DFT results

| formula | symmetry | method | result |
|---|---|---|---|
| C6H15BrN2O4 | P21 | HSE | computed smallest direct band-gap energy E_g,dir 6.63 eV; computed SOC-corrected band gap 6.62 eV |
| NiO6Pd2Se | C2/c | r2SCAN+U shifted to the HSE06 gap | zero-frequency electronic refractive index 3.65; electronic dielectric constant 13.4; n(589 nm) 3.88; optical birefringence (λ → ∞) 1.480; birefringence at 589 nm 1.065; photon energy hν at the 1 per micron onset of direct absorption 1.03 eV |
| Ba3Sr5 | Cmmm | r²SCAN | ⟨q_Bader⟩(Ba) 0.42 e; ⟨q_Bader⟩(Sr) -0.25 e |
| ScHfCoRu | F-43m | r²SCAN | ⟨q_Bader⟩(Sc) 1.50 e; ⟨q_Bader⟩(Hf) 1.41 e; ⟨q_Bader⟩(Co) -1.02 e; ⟨q_Bader⟩(Ru) -1.89 e |